DFT results

We ran r2SCAN+rVV10 on Re1 S3 Se1 W1 (space group P3m1, No. 156) and found that its calculated band gap is 0.00 eV.

We ran SevenNet-0 (machine-learned potential) on I4 Rb2 Se1 (space group I4/mmm, No. 139) and found that its formation energy from the elements is -1.02 eV per atom.

We ran hybrid DFT (HSE06) on As1 Ba1 Pt2 (space group I-42d, No. 122) and found that its arithmetic mean of the Voigt and Reuss shear moduli is 18.82 GPa, its polycrystalline Young's modulus (Hill) is 52.16 GPa, its C11 is 110.5 GPa, its C12 is 30.86 GPa, its C13 is 62.02 GPa and its C33 is 212.1 GPa.

When orthorhombic ZnSiN2 (space group Pna21) is calculated with vdW-DF-cx, the mean atomic volume is 10.4 Å3/atom.

We ran DFT-LDA on Ag3 Ti1 (space group I4/mmm, No. 139) and found that its density of states within about 0.4 eV of the Fermi energy is 0.967 states/eV per atom, its DOS spin polarization near EF is 7.75 % and its maximum local spin moment is 0.244 μ_B.

We ran DFT (PBEsol) on Al7Sn3 (space group C2/m) and found that its formation energy from the elements is 0.13 eV per atom.

We ran SevenNet-l3i5 (machine-learned potential) on CdZn3Te4 (space group R3m) and found that its mean atomic volume is 31.2 Å3/atom.

We ran DFT (r2SCAN) on Au1 Ir1 Mg4 Sn2 (space group P-6m2, No. 187) and found that its formation energy from the elements is -0.37 eV per atom.